According to r²SCAN, intermetallic CoRhAl2 (space group Fm-3m) has a volume scaling exponent of the magnetic moment of 3.01 and a B of 185 GPa.
At the r²SCAN level, intermetallic Zr2MnZn (space group P4/mmm) shows a volume scaling exponent of the magnetic moment of 1.51 and a B of 92.5 GPa.